Simulation summary

| Crystal | Symmetry | System | Method | Remark | Result |
|---|---|---|---|---|---|
| Al6Ag2NiPt | #8 | Si-for-Al substitution (SiAl) (next to 3 Ag, 6 Al, 1 Ni and 1 Pt), with 5.56% silicon | DFT-LDA | - | density of states within about 0.4 eV of the Fermi level 0.235 states/eV per atom |
| B2 GaRu | - | neutral vacancy on the Ga sublattice (VGa), 32 atoms/cell | DFT (PBE) | - | density of states within about 0.4 eV of the Fermi level 0.954 states/eV per atom |
| NiPtCoMn | #74 | - | DFT (PBEsol) | - | density of states within about 0.4 eV of the Fermi level 1.205 states/eV per atom; spin polarisation near the Fermi level 11.50 %; largest spin moment on one atom 2.897 μB |
| NiCo3Si2 | #6 | - | DFT-LDA | - | density of states within about 0.4 eV of the Fermi level 0.886 states/eV per atom; spin polarisation near the Fermi level -16.72 %; largest spin moment on one atom 0.520 μB |
| Si5C3 | #6 | neutral vacancy on the Si sublattice (VSi) (site 2 of 5), 32 atoms/cell | GFN1-xTB (tight binding) | - | density of states within about 0.4 eV of the Fermi level 0.244 states/eV per atom |
| CsO2 | I4/mmm | neutral O interstitial, under -2% of biaxial strain in the (001) plane, 24-atom cell | DFT-LDA | - | density of states within about 0.4 eV of the Fermi level 1.164 states/eV per atom |
| TaNb3N4 | Imm2 | neutral N vacancy (next to 5 Nb and 1 Ta), 32-atom cell | DFT (PBEsol) | - | density of states within about 0.4 eV of the Fermi level 0.321 states/eV per atom |
| potassium hexachlorotungstate(IV) | #225 | - | DFT (r2SCAN) | doubtful | density of states within about 0.4 eV of the Fermi level 0.785 states/eV per atom |
| TiHfSi4 | #11 | neutral vacancy on the Hf sublattice (VHf), 24 atoms/cell | DFT (PBEsol) | - | density of states within about 0.4 eV of the Fermi level 0.300 states/eV per atom |
| fcc palladium | - | Ag substitutional (AgPd), 1/27 substitution | RPBE | doubtful | density of states within about 0.4 eV of the Fermi level 1.557 states/eV per atom |
| MnPdNi6 | P4/mmm | Zn substituting for Ni (next to 4 Mn and 8 Ni), 8.33% Zn | DFT (PBEsol) | - | density of states within about 0.4 eV of the Fermi level 1.343 states/eV per atom; spin polarisation near the Fermi level -23.73 %; net spin moment of the cell 12.05 μB; largest spin moment on one atom 3.025 μB |
| WTi | #65 | Hf-for-Ti substitution (HfTi), 1/16 substitution | DFT (PBEsol) | - | density of states within about 0.4 eV of the Fermi level 1.231 states/eV per atom |
| TiTaSi4 | F222 | Zr substituting for Ta, 16.7% Zr | DFT (PBEsol) | - | density of states within about 0.4 eV of the Fermi level 0.264 states/eV per atom |
| InBNSb | #156 | at a (0001) biaxial strain of -1.2%, indices referred to the ordered structure's axes | DFT (r2SCAN) | - | density of states within about 0.4 eV of the Fermi level 0.120 states/eV per atom |
| fcc copper | - | - | WC | - | density of states within about 0.4 eV of the Fermi level 0.318 states/eV per atom |
| WHfN | #157 | - | DFT (PBEsol) | - | density of states within about 0.4 eV of the Fermi level 0.311 states/eV per atom |
| HgSr | #166 | - | DFT (PBEsol) | - | density of states within about 0.4 eV of the Fermi level 0.648 states/eV per atom; Drude plasma energy (mean over directions) 5.158 eV; Drude plasma energy (in the basal plane) 5.168 eV; Drude plasma energy (along c) 5.138 eV; resistivity times mean free path, ρλ (mean over directions) 14.73 10⁻¹⁶ Ω m²; resistivity times mean free path, ρλ (in the basal plane) 14.75 10⁻¹⁶ Ω m² |
| Ti2NbTa2C5 | C2/m | neutral C vacancy (next to 1 Nb, 2 Ta and 3 Ti), 30-atom cell | DFT (PBE) | - | density of states within about 0.4 eV of the Fermi level 0.315 states/eV per atom |
| Ni4GeSi3 | Amm2 | - | DFT-LDA | - | density of states within about 0.4 eV of the Fermi level 0.312 states/eV per atom |
| Ge3C | #10 | neutral C self-interstitial (C(i)), 32 atoms/cell | DFT (PBE) | - | density of states within about 0.4 eV of the Fermi level 0.233 states/eV per atom |
| Ti2CN | #38 | - | DFT-LDA | - | density of states within about 0.4 eV of the Fermi level 0.304 states/eV per atom |
| TaWGeSi3 | #99 | - | DFT (PBE) | - | density of states within about 0.4 eV of the Fermi level 0.236 states/eV per atom |
| TiNbSi4 | F222 | Zr substituting for Ti, 25% Zr | DFT-LDA | - | density of states within about 0.4 eV of the Fermi level 0.286 states/eV per atom |
| Pt3Ti | #65 | (110) biaxial strain, ε∥ = -0.5% | DFT (PBEsol) | - | density of states within about 0.4 eV of the Fermi level 0.565 states/eV per atom |
| SnGe6Si | P3m1 | - | revPBE | - | density of states within about 0.4 eV of the Fermi level 0.067 states/eV per atom |
| NiPt5Hf2Si8 | #6 | - | DFT (r2SCAN) | - | density of states within about 0.4 eV of the Fermi level 0.442 states/eV per atom |
| W2NbC2N | #156 | S-for-N substitution (SN), 1/4 substitution | BLYP | - | density of states within about 0.4 eV of the Fermi level 0.181 states/eV per atom |
| Hg2STe | #160 | Au-for-Hg substitution (AuHg) (next to 3 S and 1 Te), 1/14 substitution | DFT-LDA | - | density of states within about 0.4 eV of the Fermi level 0.161 states/eV per atom |
| PtVSe2Te2 | #6 | N-for-Se substitution (N(Se)) (next to 2 Pt and 1 V), 1/8 substitution | PBE+D3(BJ) | - | density of states within about 0.4 eV of the Fermi level 0.495 states/eV per atom; spin polarisation near the Fermi level 41.60 %; net spin moment of the cell 3.238 μB; largest spin moment on one atom 0.945 μB |
| PdPt3Si4 | #6 | Zn-for-Pt substitution (ZnPt) (site 2 of 3), 1/12 substitution | vdW-DF | - | density of states within about 0.4 eV of the Fermi level 0.271 states/eV per atom |
| palladium diarsenide | #139 | neutral As self-interstitial (As(i)), 27 atoms/cell | PBE+D3(BJ) | - | density of states within about 0.4 eV of the Fermi level 0.400 states/eV per atom |
| α-AgF2 | Pbca | - | rev-vdW-DF2 | - | density of states within about 0.4 eV of the Fermi level 0.558 states/eV per atom |